* a-In-Zn-O (cation ratio In:Zn = 1:5), Zn atom (bonded to 4 O; 3.33 Å from the defect) at an O vacancy (charge 0; the missing O was bonded to 4 Zn; nearest metals Zn at 1.7 Å, Zn at 1.8 Å, Zn at 1.9 Å, Zn at 2.1 Å and Zn at 3.2 Å): HSE06 on r2SCAN geometries (remark: such values missed their lab check; a learned potential made the glass; it may ionize in a larger cell) ⁶⁷Zn quadrupole coupling C_Q (eQV_zz/h) 33.7 MHz
* indium(III) phosphide (F-43m, cubic), P knock-on, PKA bonded to 4 In, 144-atom supercell, T = 0 K, recoil about 3° off [-1-1-1] and 3° from the direction to a bonded neighbor, impact parameter 0.1 Å with the In atom 2.5 Å ahead, single trajectory at a PKA energy of 17.2 eV: r2SCAN molecular dynamics number of indium vacancies remaining 1, number of phosphorus vacancies remaining 0.00, number of displaced atoms remaining (interstitial, off-site or antisite) 1, number of atoms relocated to another lattice site of their own species 0.00, final displacement of the primary knock-on atom 0.3 Å
* α-cristobalite SiO2(101) with 4.9 single silanols per nm², then modified (added HCl: 0.6 per nm²), recoil ejection of SiCl from the surface, kick along the outward normal to the group SiCl as a whole, which has 3 Si-O bonds to the surface and whose Si lies 3.51 Å below the highest atom, 1.63 nm² cell at 0 K, one trajectory after a recoil of 41.5 eV: r2SCAN molecular dynamics SiCl height at 39.09 fs relative to its initial position 3.56 Å, SiCl height at 45.03 fs relative to its initial position 4.01 Å, SiCl height at 52.24 fs relative to its initial position 4.54 Å, SiCl height at 58.61 fs relative to its initial position 5.00 Å, SiCl height at 66.24 fs relative to its initial position 5.55 Å, SiCl height at 72.92 fs relative to its initial position 6.02 Å
* reaction Ru(C6H6)(chd)* + O* → Ru(C6H6)* + cyclo[CH(O)CH2CH2CHCHCH]* on Ru(10-11), chd: 1,3-cyclohexadiene: harmonic transition-state theory on optB88-vdW//rev-vdW-DF2 (remark: the same calculation in rev-vdW-DF2 missed its lab check on barriers; the path may rise further; only an estimate, as no saddle converged) log10(k_f/s⁻¹) at 200 °C, per site at unit coverages -1.2, log10(k_f/s⁻¹) at 300 °C, per site at unit coverages 1.3, log10(k_f/s⁻¹) at 400 °C, per site at unit coverages 3.2
* a-MgSiO3, reaction Si-O + H2 → Si-H + H-O of one molecule with one Si-O bond, at one typical 1.68 Å bond of the attacked SiO4 unit, leaving O shared by 2 Si and 1 Mg, its other bonds at 90° and 154° to this one: r2SCAN+rVV10 (remark: barely checked against measurements; a learned potential made the glass; probably about 0.2 eV too low, to judge by coupled cluster on molecules; the search is unsure in glasses with a metal) transition-state energy relative to the gas-phase molecule and pristine glass 2.46 eV, ΔE‡ relative to the molecule's lowest minimum beside the bond 2.54 eV
* zircon-type ZrSiO4, P replacing Si, total magnetic moment 0 μB for q = +1 and 1 μB for q = 0: DD-r2SCAN (remark: one charge is never the lowest (negative U); from an extrapolated curve; such barriers missed their lab check, and real ones can be far lower) E_b,n (classical, CC diagram, q = +1 before capture) 0.02 eV, electron capture barrier from Marcus theory (initial charge state +1) 0.01 eV
* hafnium zirconate (Pc, monoclinic), vacancy on the O sublattice next to Y replacing Zr, at an O site coordinated by 1 Hf and 2 Zr (mean distance 2.11 Å), magnetic moment 1 μB in charge state -2 and 0 μB in charge state -3: HSE06 (remark: one charge is never the lowest (negative U); the pair isn't bound at some charges; the host also self-traps holes; such energies were too low in their lab check) classical (Franck-Condon) emission energy for radiative hole capture at charge -3 4.33 eV
* additional cobalt atom in the amorphous TeO2 matrix, for q = -1, averaged over cells with only the lowest-energy site of each counted: r²SCAN (remark: this method missed its lab check; a learned potential made the glass; charge or spin leaves the guest in some cells) nearest-neighbour distance from Co 1.90 Å
* monoclinic ZrO2 (P21/c), Si on Zr's site next to Ta on Zr's site, charge 0, spin 1/2, about C1 symmetry, nucleus: Zr with 7 O at 2.04 to 2.28 Å, 3.47 Å from the atom with the most spin: HSE06 (remark: hardly checked against measurements for such a metal; this charge is never the stable one; the isotropic part lacks core polarization) anisotropic component (A∥ − A_iso)/2 of the ⁹¹Zr hyperfine tensor -1.27 MHz
* amorphous In-Zn oxide (In:Zn = 1:3), In atom (bonded to 5 O; 3.29 Å from the defect) at interstitial H (charge +1; as a hydroxyl; nearest metals Zn at 2.3 Å, Zn at 2.4 Å, In at 2.7 Å, Zn at 2.9 Å and Zn at 3.2 Å): LAK on r2SCAN geometries (remark: such values missed their lab check, which had only other elements; a learned potential made the glass; includes a lasting rearrangement of the glass) C_Q (e²qQ/h) of ¹¹⁵In -261 MHz
* cubic boron monoarsenide, Ni replacing B, q = -1, spin state 2S = 2: HSE06 (partly with r2SCAN force constants) + T-matrix (remark: not checked against measurements; leaves out scattering by the defect's spin or reorientation; from a small supercell, whose images affect the defect strongly; rough, as an atom is too loosely held to be harmonic) f_res,min from the phonon scattering phase shifts, sharp or broad resonance 0.43 THz
* R3m-phase InGaZnO4 doped on the Zn site at Pb/(Pb + Zn) = 11.1 at.% (1.4×10²¹ Pb atoms/cm³), layered Ga/Zn ordering, periodically repeated neutral impurities, r2SCAN lattice of the pure host crystal, spin-orbit coupling not included: r²SCAN (remark: not checked against measurements) VBM energy of the doped crystal relative to the pristine VBM, after alignment at the host cores -0.087 eV, Bloch spectral weight of the VB edge 88 %, atom-projected weight of Pb at the valence band edge E_V 0.3 %
* wurtzite gallium(III) nitride (P63mc, hexagonal), Li replacing Ga next to As replacing N, lowest-energy configuration for each charge state: r²SCAN (remark: not checked against measurements) lowest eigenvalue of the elastic dipole tensor in charge state -1, with the Fermi level at the VBM (positive for lattice expansion) 11.5 eV, intermediate principal value of the force dipole tensor (elastic dipole, positive for dilation of the crystal) in the -1 charge state, E_F at the valence band top 19.4 eV, largest elastic dipole eigenvalue at charge -1, Fermi energy at the valence-band maximum (positive if the lattice expands) 19.4 eV
* HfF4(100) with one added HfF4 unit, reaction Hf(HCOO)4* → Hf(HCOO)4(g) at the added Hf atom (originally bonded to 6 F), 1.52 nm² cell: rev-vdW-DF2//r2SCAN+rVV10 (remark: not checked against measurements) energy required for desorption of the etch product 2.87 eV
* lone Ir adatom at a step of V(110) whose edge runs along a close-packed row: transition-state theory on RPBE with PBEsol's prefactor (remark: the same calculation in r2SCAN+rVV10 missed its lab check on barriers) jump rate per path parallel to the step at its foot, 25 °C 20000 s⁻¹, jump rate per path parallel to the step at its foot, 100 °C 810000 s⁻¹, jump rate per path parallel to the step at its foot, 250 °C 5.4e+07 s⁻¹, jump rate per path parallel to the step at its foot, 400 °C 5.5e+08 s⁻¹
* Br-terminated Ge(100)-(2×1), one Br per dimer atom, etch step (*Ge)2GeBr2 + Br(g) → (*Ge)GeBr3 + *Ge• (Br• breaking the Ge-Ge back bond; once the site has reacted with 1 Br2), lateral cell area of 1.28 nm²: HSE06-D3(BJ)//r2SCAN+rVV10 (remark: not checked against measurements; includes the strain of a crowded layer; one ligand starts as a bridge to another atom; other bonds change too; without the halogen atom's spin-orbit coupling) reaction energy referenced to the separated reactants -0.64 eV, product energy relative to the isolated reactants, at the most favourable site found -1.46 eV
* As-site vacancy near the interface of Al2O3 atop As-terminated GaAs(001), 6.5 Å into the GaAs from interface 1, the upper As-terminated (001) face of GaAs against Al2O3, at a site bonded to 4 Ga: HISS (remark: one site in one model; the defect moves or rebonds away from this site; not converged with the cell's size; the same calculation in HSE06 missed its lab check) U_eff = E(q+1) + E(q−1) − 2E(q) at q = -1 0.29 eV, U_eff = E(q+1) + E(q−1) − 2E(q) at q = -2 -0.52 eV
* otherwise H-covered InN(0001), reaction CH3* + H* → CH4(g) (recombinative desorption) at two neighbouring top atoms (In-CH3 and In-H), H on three top atoms in four, 1.30 nm² cell: r2SCAN+rVV10 zero-point energy correction to the activation energy -0.06 eV, zero-point energy correction to the reaction energy to the separated products 0.08 eV
* transition state in the aqueous cleavage of the Sn-O bond of SnF3-OSi(OH)3 (a cluster model of a silicate of Sn) by OH⁻, 3 further explicit waters, etchant at 1 mol/L, hydrolysis; at this point: Sn-O breaks: ωB97M-V/SMD//B3LYP-D4 IAO partial charge of the central Sn 2.10 e, IAO charge q(O) of the leaving atom -0.93 e
* gaseous Ga(NMe2)2, name: bis(dimethylamido)gallium: ωB97M-V//ωB97X-D3(BJ) Ga 4s contribution to the hole orbital after ionisation without geometry relaxation 29 %, N 2p contribution to the hole orbital after ionisation without geometry relaxation 27 %, Ga 4p contribution to the hole orbital after ionisation without geometry relaxation 26 %, H 1s contribution to the hole orbital after ionisation without geometry relaxation 5 %
* GaP (F-43m) at 6.25% Si occupancy of the Ga site (1.5×10²¹ Si atoms per cm³), neutral dopants in a periodic supercell, undoped r2SCAN lattice parameters: r²SCAN (remark: not checked against measurements) SOC correction to E_F − E_C in a rigid-band model of the pristine host at equal electron density 0.000 eV
* adsorbate-free Si(001)-(2x1), band of the symmetric Sn-H stretch of SnH2 bonded to Ge (one mode per cell) at the reacting site after the step SnH4(g) → SnH3* + H* (at neighbouring atoms of two dimers in one row (bare Si and bare Ge)), lateral cell size 2.4 nm²: PBEsol (remark: not checked against measurements; the product may have lower forms; rough, from few k-points) IR intensity per cell summed over both in-plane directions 150 km/mol
* CF4 adsorbed on hydroxylated monoclinic HfO2(001), with 7.6 bridging OH per nm², coverage 0.95 per nm², intact: r2SCAN+rVV10 Q_Bader(adsorbate), net -0.02 e, vacuum-level change caused by the adsorbate -0.11 eV
* extra nickel atom in amorphous SiOₓ where x = 1.75, for q = +3, averaged over cells with only the lowest-energy site of each counted: r²SCAN (remark: this method missed its lab check; the glass is a bond-switching model; charge or spin leaves the guest in some cells; an electronic state is unsure) nearest-neighbour distance from Ni 1.95 Å